First-principles data

compound; case; theory; shortest Ni–Ru interatomic distance involving the solute [Å]; net Bader charge of the Ni solute [e]; Hirshfeld magnetic moment on the Ni solute atom [Bohr magnetons]; site volume of the Ni solute from Voronoi tessellation [Å³]
nickel at the (20-21)[1-210] symmetric tilt grain boundary in hcp ruthenium; optimal segregation site, A = 0.72 nm² per solute atom; DFT (r2SCAN); 2.37; -0.03; 0.00; 13.4